Simulation summary

* Mg₃ZnHf₄N₈ (C2, No. 5): r2SCAN meta-GGA median optical transition energy 6.761 eV, energy of mixing ΔE_mix (reference states: ZnHfN₂ and MgHfN₂, both in space group I-42d) 0.520 meV/atom
* SrInAlTe4 (P4/nbm), (100) surface, 8.2 Å film: HSE06 hybrid DFT calculated smallest direct gap 2.315 eV